Computed values

At the PBEsol ΔSCF on r2SCAN+rVV10 geometries level, an N atom (in NO; bonded to O, and to C of the surface) of reacted NO (turned into CH3NO (with CH3 from the slab, on Si)) on amorphous SiO2 with 4.1 Si-CH3 groups/nm² (0.69 nm⁻² coverage) (remark: its lab check passed, but had no case like this; one small patch, and a learned potential made the glass; other products may be lower; less sure, as electrons probably drifted into a level that the hole pulls down; about the mean of a spin-split line) shows a binding energy Eb of the nitrogen 1s level with respect to the vacuum level of the surface without adsorbates (calibrated to one measured line) of 405.70 eV.
According to HSE06 ΔSCF on r2SCAN+rVV10 geometries, an N atom (bonded to 2 C and Si) of intact adsorbed SiH(NMe2)3 on bare (0001) face of beta-Si3N4 (0.67 nm⁻² coverage) (remark: its lab check passed, but had no case like this; the surface is metastable, as it has a lower form; at best metastable, as a reacted form is lower) has a binding energy Eb of the nitrogen 1s level with respect to the vacuum level of the surface without adsorbates (calibrated to one measured line) of 404.82 eV and a N 1s BE shift from the substrate signal of 2.16 eV.
At the r2SCAN ΔSCF on r2SCAN+rVV10 geometries level, an N atom (bonded to 2 C and Si, and to Al of the surface) of intact adsorbed SiMe3(NMe2) on AlN(0001), with three F for every four top Al atoms (coverage 1.00 per nm²) (remark: its lab check passed, but had no case like this; the slab has an unscreened polarization field; the slab's own field lowers the top's lines by roughly 0.55 eV against the substrate's; a bond of the surface opens) shows a binding energy Eb of the nitrogen 1s level with respect to the vacuum level of the surface without adsorbates (calibrated to one measured line) of 405.56 eV, a N 1s BE shift from the substrate signal of 2.23 eV and a N 1s core-level shift excluding final-state screening, relative to the same line of the substrate of 1.85 eV.
According to r2SCAN ΔSCF on HSE06 geometries, an N atom (bonded to 3 Si at 1.80 to 1.81 Å; 3.2 Å from the defect's centre; 1.0 Å into the 4H-SiC from the interface at the C face (000-1) of 4H-SiC) at interstitial H (charge -1; 0.2 Å into the amorphous SiO2 from the interface at the C face (000-1) of 4H-SiC) in a stack of nitrided SiO2/4H-SiC (polar faces) (remark: atoms' shifts narrowly missed their lab check; one small model of the interface; atoms move off their sites) has a binding-energy separation between the N 1s core level and the 4H-SiC VBM (calibrated with one measured line) of 396.19 eV.